{"formula": "OH- and H-passivated Si(100)-(2×1) with one of each on every dimer and the OH groups lined up on a single side of the row", "case": "reaction O-H* + Hf(NEtMe)4 → O-Hf(NEtMe)3* + HNEtMe (Hf(NEtMe)4 = tetrakis(ethylmethylamido)hafnium), 1.18 nm² periodic slab, gas held at 10 Pa", "xc": "transition-state theory on ωB97M-V//r2SCAN+rVV10", "remark": "r2SCAN+rVV10 missed its lab check on sticking probabilities; an upper limit; crowded by its periodic images; no saddle was found", "log10 of the net rate per site in s⁻¹, ignoring competing reactions (150 °C)": 4.1, "log10 of the net rate per site in s⁻¹, ignoring competing reactions (250 °C)": 4.1, "log10 of the net rate per site in s⁻¹, ignoring competing reactions (350 °C)": 4.0, "log10 of the net rate per site in s⁻¹, ignoring competing reactions (450 °C)": 4.0}
{"formula": "amorphous SiO2 surface with an OH density of 4.1 nm⁻²", "case": "reaction Ru(tmm)(CO)3 → Ru(tmm)(CO)2* + CO (Ru(tmm)(CO)3 = tricarbonyl(trimethylenemethane)ruthenium) at a full inhibitor layer of phenylphosphonic acid (bound by PhPO3H2 + OH* → PC6H6O3* + H2O; 3.4 per nm²), less one molecule per cell,, simulation cell cross-section 1.45 nm²", "xc": "optB88-vdW//r2SCAN+rVV10", "remark": "not checked against measurements; one patch of a glass that a learned potential made; the slab has a lower form", "reaction energy (from the separated reactants to the adsorbed products) [eV]": 1.65}
{"formula": "amorphous Al2O3 surface with an OH density of 7.2 nm⁻²", "case": "reaction C7H18NO3Si* + H* → C7H19NO3Si at a full inhibitor layer of (3-aminopropyl)triethoxysilane (bound by APTES + H* → SiC7H18NO2* + C2H6O; 0.9 per nm²), simulation cell cross-section 1.11 nm²", "xc": "transition-state theory on rev-vdW-DF2//r2SCAN+rVV10", "remark": "r2SCAN+rVV10 missed its lab check on layers' densities and losses; one patch of a glass that a learned potential made; the slab has a lower form", "Arrhenius activation energy of the forward reaction (250 °C) [eV]": 0.64, "log10 of the rate constant of the forward reaction in s⁻¹ (250 °C)": 6.9, "log10 of the reverse rate constant in s⁻¹ (250 °C)": 10.9, "Arrhenius activation energy of desorption of the gaseous product (250 °C) [eV]": 1.70, "log10 of the rate constant of desorption of the gaseous product in s⁻¹ (250 °C)": 3.3}
{"formula": "clean (110) facet of W", "case": "reaction HfI4 → HfI3* + I* at a full inhibitor layer of butanethiol (bound by BuSH → C4H9S* + ½ H2; 6.1 per nm²), less one molecule per cell,, 1.48 nm² periodic slab, gas held at 10 Pa", "xc": "transition-state theory on rev-vdW-DF2//r2SCAN+rVV10", "remark": "not checked against measurements; from a constrained structure, not a true saddle; the inhibitors move aside, over an unknown barrier; the reference layer relaxed to a lower form; the top may be a constrained point on the way into the layer; with estimated vibrations", "Arrhenius activation energy of the reaction from the adsorbed state (250 °C) [eV]": 2.20, "log10 of the rate constant of the reaction from the adsorbed state in s⁻¹ (250 °C)": -8.7, "log10 of the reverse rate constant in s⁻¹ (250 °C)": 1.0, "log10 of the forward rate per site in s⁻¹, ignoring the reverse reaction (250 °C)": -18.8}
{"formula": "amorphous Si3N4 with 4.3 NH2 and 4.3 NH per nm²", "case": "reaction Ir(MeCp)(chd) → Ir(MeCp)* + chd (Ir(MeCp)(chd) = (1,3-cyclohexadiene)(methylcyclopentadienyl)iridium), 1.16 nm² cell", "xc": "optB88-vdW//r2SCAN+rVV10", "remark": "r2SCAN+rVV10 missed its lab check on barriers; a higher saddle may lie on the way; a lower path may exist; its edge-sharing tetrahedra may be unusually reactive; one patch of a glass that a learned potential made; the saddle covers only part of the step; the slab has a lower form", "activation barrier (from the adsorbed state) [eV]": 2.93, "transition-state energy (relative to the separated reactants) [eV]": 1.84}
{"formula": "bare TiN(100) surface", "case": "reaction Ru(tmm)(CO)3 → Ru(tmm)(CO)2* + CO* (Ru(tmm)(CO)3 = tricarbonyl(trimethylenemethane)ruthenium) at a full inhibitor layer of p-toluidine (bound by toluidine → C7H8N* + ½ H2; 5.6 per nm²), 1.78 nm² periodic slab, gas held at 10 Pa", "xc": "transition-state theory on rev-vdW-DF2//r2SCAN+rVV10", "remark": "not checked against measurements; a surface atom is drawn up, over an unknown barrier; from a constrained structure, not a true saddle; its electronic state is in doubt; the final products' energy is unknown; with estimated vibrations", "log10 of the net rate per site in s⁻¹, ignoring competing reactions (150 °C)": -79.3, "log10 of the net rate per site in s⁻¹, ignoring competing reactions (250 °C)": -64.6, "log10 of the net rate per site in s⁻¹, ignoring competing reactions (350 °C)": -54.6}
{"formula": "clean (0001) facet of Ru", "case": "reaction [C4H11O3Si]H* + Ru(EtCp)2 → [C4H11O3Si]Ru(EtCp)* + EtCpH (Ru(EtCp)2 = bis(ethylcyclopentadienyl)ruthenium) at a full inhibitor layer of butyltrihydroxysilane (bound by Si(nBu)(OH)3 → SiC4H11O3* + ½ H2; 5.1 per nm²), 1.57 nm² periodic slab, gas held at 10 Pa", "xc": "transition-state theory on rev-vdW-DF2//r2SCAN+rVV10", "remark": "not checked against measurements; from a constrained structure, not a true saddle; the final products' energy is unknown; with estimated vibrations", "log10 of the net rate per site in s⁻¹, ignoring competing reactions (150 °C)": -53.7, "log10 of the net rate per site in s⁻¹, ignoring competing reactions (250 °C)": -43.8, "log10 of the net rate per site in s⁻¹, ignoring competing reactions (350 °C)": -37.0}
{"formula": "clean (111) facet of Cu", "case": "tricarbonyl(trimethylenemethane)ruthenium adsorbed on a full inhibitor layer of p-toluidine (bound by toluidine → C7H8N* + ½ H2; 4.0 per nm²), simulation cell cross-section 1.48 nm²", "xc": "transition-state theory on optB88-vdW//r2SCAN+rVV10", "remark": "not checked against measurements; with estimated vibrations", "log10 of the rate constant of molecular desorption in s⁻¹ (150 °C)": 12.2}